DFT results

Within r²SCAN, the (101) surface of rutile GeO2 [P42/mnm] (9.7 Å film) is found to have an electron affinity of 5.43 eV.
Within DFT-LDA, a sheet of Ge2Sb2S5 [P-3m1] (2 layers) is found to have an electron affinity of 5.10 eV.
Within GGA-PBE, a (11-20)-oriented ordered Ga0.2Al0.8As surface [R3m] (8.1 Å thick) is found to have an electron affinity of 4.15 eV.
a (001)-oriented Si surface (10.9 Å slab, dangling bonds saturated with H) was studied in r²SCAN, where its electron affinity equals 3.78 eV.
Within HSEsol, a (110)-oriented InSb surface (14.1 Å thick) is found to have an electron affinity of 4.06 eV. When it is measured, the electron affinity is 4.59 eV (single crystal, (110) face, photoelectric threshold minus gap).
Within r²SCAN+D3(BJ), a 2D sheet of Sb2Te3 [R-3m] (3-layer) is found to have an electron affinity of 4.29 eV.
The (11-20) surface of Ba2OS [R-3m] (4.1 Å film) was studied in optB86b-vdW, where its electron affinity equals 1.95 eV.
Within MS2, a (100)-oriented HfO2 surface [P4_2/nmc] (5.3 Å thick) is found to have an electron affinity of 2.00 eV. As measured, HfO2 (phase not stated) has an electron affinity of 2.7 eV.
a (11-20)-oriented Be2MgAs2 surface [P-3m1] (7.5 Å thick) was studied in DFT-LDA, where its electron affinity equals 4.03 eV.
Within optB88-vdW, a 2D sheet of 3R-WS2 (2-layer) (remark: doubtful) is found to have an electron affinity of 4.11 eV.
A 2D sheet of ZrSe3 [P2_1/m] (2-layer) was studied in r²SCAN+rVV10, where its electron affinity equals 5.36 eV.
a (11-20)-oriented ordered ZnS0.5Se0.5 surface [R3m] (5.8 Å thick) was studied in PW91, where its electron affinity equals 3.65 eV.
Within DFT-LDA, a (11-20)-oriented ordered Ga0.5Al0.5N surface [P3m1] (9.5 Å thick) is found to have an electron affinity of 3.92 eV.
Within GGA-PBEsol, a (11-20)-oriented ordered InP0.5Sb0.5 surface [R3m] (4.4 Å thick) is found to have an electron affinity of 3.64 eV.
A neutral vacant Te site (site 8 of 9) in a sheet of Bi2Sb4Te9 (periodic cell with 30 atoms) was studied in LAK (remark: doubtful), where its electron affinity equals 4.15 eV.
Within r²SCAN, the (110) surface of Na2PtH6 [Fm-3m] (10.2 Å film) is found to have an electron affinity of 2.41 eV.
A 2D sheet of SnZrS4 [P2/m] (2-layer) was studied in PBE+D3(BJ), where its electron affinity equals 6.33 eV.
A 2D sheet of BiSbSeS2 was studied in GGA-PBEsol, where its electron affinity equals 5.26 eV.
A 2D sheet of ordered Sb2Se0.5Te2.5 [C2/m] (2-layer) was studied in HSEsol, where its electron affinity equals 4.37 eV.
Within HSE, a 2D sheet of ordered SnS0.5Se1.5 [Pm] (2-layer) (remark: doubtful) is found to have an electron affinity of 5.26 eV.
Within GGA-PBE, a (100)-oriented ordered ZnSe0.2Te0.8 surface [I-4] (4.7 Å thick) is found to have an electron affinity of 3.46 eV.
A 2D sheet of 3R-MoS2 [R3m] (1L) was studied in PBE+D2, where its electron affinity equals 4.13 eV. In experiments on MoS2 (P63/mmc), the electron affinity is 4 eV.
Within GGA-PBEsol, a neutral Te vacancy (next to 1 Bi and 2 Sb) in a sheet of BiSbTe3 (20-atom cell) (remark: doubtful) is found to have an electron affinity of 4.43 eV.
a (010)-oriented ordered Sc0.8In0.2N surface [Immm] (4.5 Å thick) was studied in GGA-PBEsol, where its electron affinity equals 2.91 eV.
a (11-20)-oriented In3P2As surface [P3m1] (8.4 Å thick) was studied in HSE06@PBE, where its electron affinity equals 3.75 eV.
Within r²SCAN+D3(BJ)-ATM, a 2D sheet of TiPBr [P3m1] (3-layer) (remark: doubtful) is found to have an electron affinity of 4.14 eV.
Within GGA-PBEsol, a (11-20)-oriented ordered Ga0.6Al0.4P surface [R3m] (7.8 Å thick) is found to have an electron affinity of 4.28 eV.
Within HSE06@PBE, a (110)-oriented surface of orthorhombic tridymite (SiO2) [C222_1] (13.1 Å thick) is found to have an electron affinity of 4.19 eV. When SiO2 (phase not stated) is measured, the electron affinity is 0.9 eV.
Within LAK, the (10-10) surface of Sn3SSe2 [P-3m1] (3.6 Å film) is found to have an electron affinity of 4.12 eV.
Within HSE06@PBE, the (11-20) surface of InGaAlP3 [P3m1] (5.9 Å film) is found to have an electron affinity of 4.71 eV.
a (010)-oriented VTiO4 surface [Pmn2_1] (3.7 Å thick) was studied in r²SCAN, where its electron affinity equals 4.74 eV.
Within GGA-PBEsol, a sheet of Hf4PtS8Se2 is found to have an electron affinity of 4.99 eV.